Ru2Al3 [I4/mmm, No. 139], O at a vacancy of Ru near Ru on Al's site, replacing one 2a Al atom
functional: GGA-PBEsol
remark: not checked against measurements
formation energy relative to that of interstitial O next to a vacancy of Al, vacancy on the 2an Al site: -1.44 eV